Computed values

Within MACE-MPA-0 (machine-learned potential), zinc indium selenide in Fd-3m, no. 227 is found to have a total-energy difference E − E_Aem2 of 47.69 meV per atom.